Computed values

According to rev-vdW-DF2, the band of the antisymmetric Si-C stretch of CH3 bonded to Si (mixed with the rock of CH3 bonded to Si; 3 modes per cell) on α-cristobalite SiO₂(101) surface with 2.4 trimethylsiloxy and 2.4 OH groups per nm² (lateral cell size 1.6 nm²) (remark: one of several forms of this termination) has an average length of the stretching bonds of 1.871 Å. At the GGA-PBEsol level, the band of the antisymmetric N-H stretch of NH2 bonded to Si (one mode per cell) at the reacting site before the step N-HfCl3* + N2H4 → N-HfCl2(NHNH2)* + HCl (earlier: HfCl4 binds at N-H and loses Cl as HCl) on β-Si₃N₄(0001) with surface densities of 6.0 nm⁻² for NH₂ and 6.0 nm⁻² for NH (lateral cell size 1.5 nm²) shows an average length of the stretching bonds of 1.019 Å. At the GGA-PBEsol level, the band of the O-H stretch of OH bonded to two Al (3 modes per cell) at the reacting site after the step O-H* + HfI4 → O-HfI3* + HI on hydroxylated α-Al₂O₃(0001) with a bridging OH density of 15.3 nm⁻² (lateral cell size 1.4 nm²) (remark: the product may have lower forms) shows an average length of the stretching bonds of 0.973 Å. According to r2SCAN+rVV10, the band of the Hf-O stretch of O bonded to C and Hf (mixed with the O-C stretch of CH3 bonded to O; 2 modes per cell) at the reacting site after the step Si-H* + Hf(OMe)4 → Si-Hf(OMe)3* + MeOH on hydrogen-terminated silicon (100)-(2×1) with one hydrogen atom at each end of every dimer (lateral cell size 1.2 nm²) (remark: the product may have lower forms) has an average length of the stretching bonds of 1.904 Å, a k∥ (Cartesian, interatomic, along the bond) of 25.7 eV/Å² and a fraction of the band's vibrational character from the assigned motion of 78 %. At the r2SCAN+rVV10 level, the band of the antisymmetric Al-O stretch of O bonded to three Al (mixed with the Al-O stretch of O bonded to Al and Mo; the higher in wavenumber of 2 such; one mode per cell) at the reacting site after the step MoO2Cl2 → MoOCl2* + O* on bare Al(111) (1.1 nm² cell) (remark: the product may have lower forms) shows an average length of the stretching bonds of 1.829 Å, a k∥ (Cartesian, interatomic, along the bond) of 9.7 eV/Å² and a fraction of the band's vibrational character from the assigned motion of 55 %. At the rev-vdW-DF2 level, the band of the C-H stretch of CH3 bonded to N (the lower in wavenumber of 2 such; one mode per cell) at the reacting site after the step SiMe3(NMe2) → SiMe3* + NMe2* on (1̄11)-oriented monoclinic ZrO₂ with a bare surface (lateral cell size 1.3 nm²) (remark: the product may have lower forms) shows an average length of the stretching bonds of 1.130 Å. At the GGA-PBEsol level, the band of the symmetric Mo-C stretch of CH3 bonded to three Mo (one mode per cell) at the reacting site after the step NMe2* → NMe* + CH3* (earlier: NMe2 is adsorbed alone) on pristine Mo(110) (lateral cell size 1.1 nm²) (remark: the product may have lower forms) shows an average length of the stretching bonds of 2.311 Å. At the GGA-PBEsol level, the band of the symmetric N-C stretch of CH2 bonded to C and N (mixed with the C-C stretch of CH3 bonded to C; rock of CH3 bonded to C; the higher in wavenumber of 2 such; one mode per cell) at the reacting site before the step O-SiH2(NEt2)* + H2O → O-SiH2(OH)* + HNEt2 (earlier: SiH2(NEt2)2 binds at O-H and loses NEt2 as HNEt2) on a-InGaZnO₄ with 6.9 surface OH sites per nm² (lateral cell size 1.2 nm²) (remark: one small patch, and a learned potential made the glass) shows an average length of the stretching bonds of 1.470 Å. At the GGA-PBEsol level, the band of the C-O stretch of CO bonded to three Ir (one mode per cell) at the reacting site after the step CoCp(CO)2 → Co(C5H5)(CO)* + CO* on pristine Ir(111) (lateral cell size 1.0 nm²) (remark: the product may have lower forms) shows an average length of the stretching bonds of 1.202 Å. At the rev-vdW-DF2 level, the band of the symmetric W-C stretch of C bonded to Mo, O and three W (mixed with the skeletal bend at C bonded to Mo, O and three W; the lower in wavenumber of 2 such; one mode per cell) at the reacting site after the step Mo(CO)6 → Mo(CO)5* + CO* on bare W(110) (1.1 nm² cell) (remark: the product may have lower forms) shows an average length of the stretching bonds of 2.215 Å.